Calculated properties

transition state in the aqueous oxidation of the Ge-Ge bond of GeH(GeH3)(SiH3)-GeH3 (a cluster model of SiGe) by peracetic acid, 3 further explicit waters, etchant at 1 mol/L, one-step oxidation; at this point: 2 Ge-O bonds form, Ge-Ge breaks and O-O breaks by ωB97M-V/SMD//B3LYP-D4 (remark: probably too high, as this functional overestimates saddles with a long O-O bond) => Ge(central)–Ge(leaving) Wiberg index 0.72, IAO charge on the central Ge atom 0.04 e, charge of the departing Ge atom in the intrinsic atomic orbital basis 0.39 e, Ge-O Wiberg bond order (forming bond) 0.17
transition state in the aqueous cleavage of the Ge-Ge bond of Ge(GeH3)3-GeH3 (a cluster model of germanium) by HF, 3 further explicit waters, etchant at 1 mol/L, direct path with no adduct; at this point: Ge-F forms, Ge-Ge breaks and 4 H transfers by ωB97M-V/SMD//B3LYP-D4 => Ge(central)–Ge(leaving) Wiberg index 0.07, IAO charge on the central Ge atom 0.43 e, charge of the departing Ge atom in the intrinsic atomic orbital basis -0.24 e, Ge-F Wiberg bond order (forming bond) 0.51
the first intermediate in the aqueous cleavage of the Ge-Ge bond of GeH(GeH3)F-GeH3 (a cluster model of germanium) by F⁻, 3 further explicit waters, etchant at 1 mol/L, associative path; at this point: adduct by ωB97M-V/SMD//B3LYP-D4 => Ge(central)–Ge(leaving) Wiberg index 0.96, IAO charge on the central Ge atom 0.64 e, charge of the departing Ge atom in the intrinsic atomic orbital basis 0.27 e